| compound | symmetry | case | method | remark | result |
|---|---|---|---|---|---|
| OH-functionalized amorphous SiO2 (4.1 groups/nm²) | - | reaction O-H* + O-Al(NMe2)2* → (O)2Al(NMe2)* + HNMe2 (later ligand exchange; following O-H* + Al(NMe2)3 → O-Al(NMe2)2* + HNMe2; the grafted Al is bonded to one O and one OH of the surface), calculated in a cell of 1.45 square nanometers | RPBE//r²SCAN+rVV10 | not checked against measurements; one patch of a glass that a learned potential made | ΔE_rxn,sep at the best site found -0.30 eV |
| 4H-SiC | P63mc | Mg incorporated on the Si sublattice neighboring O in an interstitial position, 4H polytype, charge +1, spin 1/2, on the quasi-cubic site of Si, about C1 symmetry, nucleus: C with 3 Si at 1.82 to 1.83 Å and 1 Mg at 2.02 Å, 3.52 Å from the atom with the most spin | r²SCAN on HSE06 geometries | - | Voronoi spin population of the atom 0.125 electrons |